DFT results

r2SCAN run on LiMnAu (space group P4/nmm) finished: K0 = 60 GPa
r²SCAN+rVV10 run on V2O5 (space group C2/m) finished: K0 = 78 GPa [experimental value: V2O5 (Pmmn): bulk modulus 50 GPa]